Simulation summary

According to r2SCAN, the magnesium-indium pair (Mg(Ga)–In(Ga)) in beta-gallia (defect charge -1, Ga site with CN = 6, host d(Ga–O) = 1.94–2.07 Å) has a q_Bader(O) averaged over 2 atoms 1.4 Å from the defect center of -1.35 e, a Bader charge of one O atom 2.4 Å from the defect center of -1.35 e, a Bader charge of one O atom 2.5 Å from the defect center of -1.30 e, a Bader charge of one O atom 2.6 Å from the defect center of -1.34 e, a Bader charge of one O atom 2.7 Å from the defect center of -1.31 e and a q_Bader(Ga) averaged over 2 atoms 2.7 Å from the defect center of 2.00 e. According to r2SCAN, platinum replacing hafnium in ordered Hf0.5Zr0.5O2 (#7) (ferroelectric orthorhombic phase with alternating (001) planes of Hf and Zr, q = -4) has an O Bader charge averaged over 2 atoms of the type with the lower signed value among 2 types 2.2 Å from the defect center of -1.22 e, an O QTAIM charge (single atom, 2.2 Å from the defect centre, higher-valued of 2 site types there) of -1.18 e, a Bader charge of one O atom 2.5 Å from the defect center of -1.28 e, a Bader charge of one O atom 2.6 Å from the defect center of -1.27 e, a Bader charge of one O atom 2.7 Å from the defect center of -1.31 e and a Bader charge of one Zr atom 3.0 Å from the defect center of 2.55 e. According to r2SCAN on r2SCAN+rVV10 geometries, a surface O atom (bonded to 2 Hf, and to Hf of the adsorbate; 0.1 Å below the adsorbate-free surface's top heavy atom; O-Hf 2.07 to 2.14 Å, O-adsorbate Hf 2.02 Å; one of 2 alike) beside the adsorbed product of the step O-H* + (O)2Hf(NEtMe)2* → (O)3Hf(NEtMe)* + HNEtMe (earlier: Hf(NEtMe)4 binds at O-H and loses NEtMe as HNEtMe, then the grafted group loses NEtMe as HNEtMe to another O-H) on hydroxylated (001) face of monoclinic-phase HfO2 bearing 7.6 bridging OH groups per square nanometer (areal coverage of 0.95 per square nanometer) (remark: the product may have lower forms) has a ground-state QTAIM charge of O of -1.28 e, a Bader atomic charge q(O) in the core-hole final state, hole charge counted of -0.78 e and a difference between the highest and lowest initial-state O 1s shifts of like atoms of 0.18 eV. At the r2SCAN on r2SCAN+rVV10 geometries level, a surface O atom (bonded to 2 Zr, and to Hf of the adsorbate; 0.3 Å below the adsorbate-free surface's top heavy atom) beside the adsorbed product of the step O-Hf(C5H5)(NMe2)2* + H2O → O-Hf(C5H5)(NMe2)(OH)* + HNMe2 (earlier: HfCp(NMe2)3 binds at O-H and loses NMe2 as HNMe2) on hydroxylated monoclinic ZrO2(001), with 7.5 bridging OH per nm² (coverage 0.93 per nm²) (remark: the product may have lower forms) shows a ground-state QTAIM charge of O of -1.30 e and a Bader atomic charge q(O) in the core-hole final state, hole charge counted of -0.80 e.